Computed values

Q: What does HSE06 on r2SCAN geometries give for a Ga atom (bonded to 4 O; 2.42 Å from the defect) at interstitial H (charge +1; as a hydroxyl; nearest metals Ga at 2.4 Å, Ga at 2.5 Å, Ga at 2.5 Å, Ga at 2.6 Å and Zn at 2.8 Å) in amorphous InGaZnO4 of low density (5.24 g/cm³) (remark: such values missed their lab check; a learned potential made the glass)?
A: The ⁷¹Ga quadrupole coupling constant (C_Q) is -10.4 MHz.

Task: estimate the r2SCAN+rVV10 result for the reaction OMe* + aniline → NHPh* + MeOH on α-cristobalite SiO₂(101) surface with 4.9 OCH₃ groups per nm² (A = 1.63 nm² per cell) (remark: not checked against measurements).
Answer: reaction energy from the separated reactants to the adsorbed products -0.14 eV, energy of the separated products relative to the separated reactants 0.25 eV and product desorption energy 0.39 eV

Task: estimate the r2SCAN+rVV10 result for the etch step (*Si)(*SiH)2SiCl + HCl(g) → (*Si)(*SiH)SiCl2 + *SiH2 (HCl breaking the Si-Si chain bond) on H-terminated Si(110) (one H per surface Si atom) (simulation cell of 1.25 nm²) (remark: this method missed its lab check on barriers).
Answer: activation energy from the adsorbed state 2.01 eV, transition-state energy relative to the separated reactants 1.82 eV and E_a (reverse) 0.96 eV

Task: estimate the rev-vdW-DF2//r2SCAN+rVV10 result for the reaction MoO2Cl2 → MoO2Cl2* (between the inhibitors) at a full inhibitor layer of ethanol (bound by EtOH → C2H5O* + ½ H2; 5.9 per nm²) on clean molybdenum (110) surface (A = 1.54 nm² per cell) (remark: not checked against measurements; the adsorbed precursor is ionized, so this holds only at about one per cell; the inhibitors move aside, over an unknown barrier; the top may be a constrained point on the way into the layer).
Answer: activation barrier from the adsorbed state 0.40 eV

Task: estimate the rev-vdW-DF2 result for the surface dissociation step CH₂C(NH₂)NH₂* + * → CH₂C(NH)NH₂* + H* on Ni/Si-terminated NiSi(111) (remark: not checked against measurements).
Answer: ΔE_rxn (species adsorbed separately) -0.49 eV

Task: estimate the r2SCAN+rVV10//rev-vdW-DF2 result for SiH2N(C(CH3)(NCH3))(CH3) adsorbed on Si-terminated IrSi(011) (axes b < a < c) (remark: the same calculation in rev-vdW-DF2 missed its lab check).
Answer: formation energy referenced to gas-phase CH₄, NH₃, SiH₄ and H₂ 1.25 eV

Q: What does r2SCAN+rVV10 give for an antipolar o-HfO₂ (211) film (Pbca, freestanding, 5 cation layers thick) (indices based on a 10.0 × 5.2 × 5.0 Å unit cell, +1.5% in-plane biaxial strain, no adsorbates) (remark: not checked against measurements)?
A: The avg. bond length of surface O (CN = 2) is 1.99 angstrom, the mean QTAIM charge of surface O with 2 nearest-neighbour cations is -1.26 e, the avg. bond length of surface O (CN = 3) is 2.17 angstrom, the mean QTAIM charge of surface O with 3 nearest-neighbour cations is -1.34 e, the avg. bond length of surface O (CN = 4) is 2.19 angstrom and the mean QTAIM charge of surface O with 4 nearest-neighbour cations is -1.34 e.

Q: What does transition-state theory on rev-vdW-DF2//r2SCAN+rVV10 (no better than guessing on published processes) give for the initial uptake of tetrakis(dimethylamido)hafnium after the inhibitor (diethylamino)trimethylsilane (100 Pa; a layer with a one-molecule gap in each cell wherever it stays) on pristine W(110) compared with an amorphous Si₃N₄ surface carrying 4.3 NH₂ and 4.3 NH groups per nm² (10 Pa precursor partial pressure) (remark: this method missed its lab check on sticking probabilities; first steps on ideal surfaces, not a film's selectivity; one patch of a glass that a learned potential made; the slab has a lower form; this approach missed its lab check on selectivity; uptake on W(110) may be too high)?
A: The decadic logarithm of the uptake rate ratio r(W(110))/r(Si₃N₄) at 150 °C is 3.5, the decadic logarithm of the uptake rate ratio r(W(110))/r(Si₃N₄) at 250 °C is 4.8 and the decadic logarithm of the uptake rate ratio r(W(110))/r(Si₃N₄) at 350 °C is 5.0.

Q: What does DFT-HSE06 give for Hf₀.₅Zr₀.₅O₂ (polar orthorhombic Pca2₁) doped with Cd on 9.38% of the cation sublattice and charge-balanced by vacancies on 4.69% of O sites (no applied stress, random alloy modelled by one Zr₁₅Hf₁₄Cd₃O₆₁ SQS, single-domain, axis convention: 1 the longest axis, 3 parallel to P on the fluorite-referenced branch) (remark: not checked against measurements; the polar phase is strongly distorted; a more distorted form of the stress-free polar phase is lower)?
A: The C11 is 290 GPa, the C22 is 380 GPa, the C33 is 382 GPa, the C23 is 126 GPa, the C13 is 100 GPa and the C12 is 117 GPa.

Task: estimate the DFT-PBEsol result for tetragonal (P42/nmc) ZrO2 (clamped to the polar phase's (011) plane at -3% biaxial strain, in its own lowest orientation) (remark: the same calculation in r2SCAN+rVV10 missed its lab check).
Answer: average clamped static dielectric constant 35.5, static ε^S_33 in the film frame, fourfold axis at ~45° to the film normal 38.5, minimum principal static dielectric constant (clamped, constant strain) 18.4, intermediate principal static dielectric constant (strain-clamped) 38.9 and largest principal static relative permittivity ε^S 49.3

Q: What does PBEsol ΔSCF on r2SCAN+rVV10 geometries give for an N atom (in NH2; bonded to 2 H, and to 2 Ru of the surface) of the adsorbed product of the step NH3 → NH2* + H* (NH3 dissociates at a bond to H) on adsorbate-free Ru(0001) (at a coverage of 0.99/nm²) (remark: the product may have lower forms)?
A: The N 1s core-level binding energy relative to E_F (calibrated against one experimental peak) is 398.15 eV.

Q: What does DFT-r2SCAN give for vacant O site near the boundary between non-crystalline SiO₂ and non-crystalline InGaZnO₄ (1.6 Å into the amorphous SiO2 from interface 1, total charge +1, reaction: H in the O vacancy → the vacancy + H on a nearby anion) (remark: one path at one site in one model; may include a change elsewhere in the stack; not checked against measurements)?
A: The forward activation energy is 2.04 eV, the E_TS − E_FS is 2.20 eV and the energy of reaction (final minus initial state) is -0.16 eV.

Task: estimate the RPBE//rev-vdW-DF2 result for the surface reaction CH₃N* → CH₂N* + H* on the Al-terminated γ-TiAl(110) surface (remark: not checked against measurements).
Answer: ΔE_rxn (species adsorbed separately) -0.07 eV